Simulation summary

trigonal MnSbTe2Br (P3m1, No. 156) was studied in HSE06, where its calculated energy band gap equals 1.22 eV. Within r2SCAN+rVV10, orthorhombic potassium tribromide (KBr3) (Pbcn, No. 60) is found to have a density ρ of 3.39 g/cm3, a ΔE vs. competing phases of 45 meV atom⁻¹ and a cohesive energy of 2.33 eV per atom. Within PBEsol, for the best-conducting or the mean polarisation, cubic K2Pt2B (Fd-3m, No. 227) (wavelength: 633, thickness: 10) (remark: above a zero of ε1 at 0.61 eV that is too damped to count) is found to have a lowest plasmon energy ħω_p (highest-conductivity or averaged polarization) of 8.55 eV. Within the Bethe-Salpeter equation (on r2SCAN's bands), monoclinic Li2NiO3 (C2/m, No. 12) is found to have a lowest singlet exciton binding energy from the Bethe–Salpeter equation of 0.865 eV and an exciton singlet–triplet splitting of 514.1 meV. Within HSE06, orthorhombic thorium oxycarbonate (ThO(CO3)) (Amm2, No. 38) is found to have a heat of formation of -2.70 eV per atom. trigonal NaSnS (P-3m1, No. 164) was studied in HSE06 with spin-orbit coupling, where its energy gap Eg from HSE06 with spin-orbit interaction equals 0.09 eV. tetragonal sodium gallate (NaGaO2) (I-42d, No. 122) was studied in r2SCAN, where its static dielectric constant ε0 equals 7.1. monoclinic Sn2SeBr2 (C2/m, No. 12) was studied in HSE06, where its calculated energy band gap equals 1.50 eV.